Simulation summary

V46PbBi [P4/mmm]; DFT-PBEsol; mass per unit volume 7.14 g/cm^3; decomposition energy (negative if stable) 35 meV/atom; density of states at the Fermi energy 1.45 per eV per atom
Ca2ZnMn2(CN2)5 [C2/m]; r2SCANh; highest magnetic moment on any atom 4.23 μ_B; magnetisation μ_0M 0.00 T; min(E_non-FM) − E_FM -22 meV per magnetic atom
Cu₃NiO₆ [Cmmm, #65]; DFT-r2SCAN; V/N 9.7 Å3/atom
SrFeO₃ [Pm3̄m, #221]; DFT-HSE06; net magnetic moment μ 0.80 μB per atom